DFT results

crystal  space group  system  functional  result
Cs₃MnH₅  #140  neutral hydrogen self-interstitial (Hᵢ), 36 atoms per supercell  HSE06  calculated widest DOS gap near the Fermi level EF 2.929 eV; calculated energy gap between occupied and unoccupied states 2.929 eV; total spin moment ms of the cell 19 μ_B; largest local spin magnetic moment μ_spin 3.789 μ_B
Hf6CuZn5  C2/m  Au substituting for Zn (site 1 of 3), 1 in 10  mBEEF  density of states within about 0.4 eV of the Fermi energy 0.656 states/eV per atom